DFT results

tetragonal BaO3Ti (P4mm), Zn_Ti center | hybrid DFT (HSE06) (remark: the perfect host is probably unstable at 0 K; this charge state isn't settled) | shortest Zn–O bond length, q = 0: 2.04 Å | Zn off-site displacement, q = 0: 0.33 Å
ferroelectric LiO3Ta, Zn_Ta center | DD-RSH-CAM (remark: this charge state isn't settled) | shortest Zn–O bond length, q = +1: 1.88 Å | Zn off-site displacement, q = +1: 0.69 Å